DFT results

crystal; symmetry; theory; result
Na3CoPd3O8; C2/m, monoclinic; r2SCAN+U; "m_e* (4° from [100]) 0.86 m_0; electron effective mass along b 1.4 m_0; conduction-band effective mass at 4° from the normal to the (001) plane 1.4 m_0"
Cs2UCl2F4; C2/m, monoclinic; r2SCAN+U; "electric field gradient V_zz at Cs 4.79 ×10²¹ V/m²; cesium electric field gradient (EFG) asymmetry parameter 0.37; absolute value of the nuclear quadrupole coupling constant of cesium 0.398 MHz; highest Cs NQR frequency 0.084 MHz; electric field gradient V_zz at Cl 3.94 ×10²¹ V/m²; chlorine electric field gradient (EFG) asymmetry parameter 0.26"
Ho2Ni2In; Cmmm, orthorhombic; r2SCAN; "absorption cross section per unit volume of a small sphere in water from 400 to 700 nm 19 μm²/μm³; absorption cross section per unit volume of a small sphere in water from 700 to 1350 nm 5.8 μm²/μm³"
CdNiSnO4; Imma, orthorhombic; r2SCAN+U; "number of 4d electrons per cadmium atom in filled states 9.9; centre of gravity of the occupied Cd 4d states with respect to the top of the valence band -7.04 eV; number of 3d electrons per nickel atom in filled states 8.2; centre of gravity of the occupied Ni 3d states with respect to the top of the valence band -2.66 eV; number of 5s electrons per tin atom in filled states 0.7; centre of gravity of the occupied Sn 5s states with respect to the top of the valence band -6.96 eV"